Crystal  Space group  Method  Result
MnPdZn2  I4/mmm  r²SCAN  shortest Mn–Zn bond length 2.71 angstrom; shortest Pd–Zn bond length 2.71 angstrom
In3SnBi2  C2/c, monoclinic  r2SCAN+rVV10  shortest In–In bond length 3.04 angstrom; shortest In–Sn bond length 3.08 angstrom; shortest Bi–Bi bond length 3.17 angstrom; shortest In–Bi bond length 3.21 angstrom
Ca2CoZnC  P4/mmm, tetragonal  r²SCAN  shortest Co–C bond length 1.81 angstrom; shortest Ca–C bond length 2.55 angstrom; shortest Ca–Zn bond length 3.13 angstrom
Cs2RbTlBi2  Ibam, orthorhombic  r2SCAN+rVV10  shortest Tl–Bi bond length 3.08 angstrom; shortest Rb–Bi bond length 3.67 angstrom; shortest Cs–Bi bond length 3.81 angstrom
Sr2EuUO6  P21/c  r²SCAN  shortest U–O bond length 2.12 angstrom; shortest Eu–O bond length 2.35 angstrom; shortest Sr–O bond length 2.50 angstrom
Cs4HgP2S8  P-1, triclinic  r2SCAN+rVV10  shortest P–S bond length 2.01 angstrom; shortest Hg–S bond length 2.35 angstrom; shortest Cs–S bond length 3.44 angstrom
Pt3Ga2Sb  Cmcm, orthorhombic  r²SCAN  shortest Pt–Ga bond length 2.57 angstrom; shortest Pt–Sb bond length 2.66 angstrom
Rb5NaF6  C2/m  r²SCAN  shortest Na–F bond length 2.49 angstrom; shortest Rb–F bond length 2.73 angstrom
TaAl7  Fm-3m, cubic  r²SCAN  shortest Al–Al bond length 2.83 angstrom; shortest Ta–Al bond length 2.83 angstrom
Ac4AgO7  C2/m  r²SCAN  shortest Ag–O bond length 2.11 angstrom; shortest Ac–O bond length 2.39 angstrom
ScMnCo2C  P4/mmm, tetragonal  r²SCAN  shortest Mn–C bond length 1.93 angstrom; shortest Co–C bond length 1.95 angstrom; shortest Sc–Co bond length 2.74 angstrom
YCo2Sn2  P2_1/m, monoclinic  r²SCAN  shortest Co–Sn bond length 2.46 angstrom; shortest Y–Co bond length 3.11 angstrom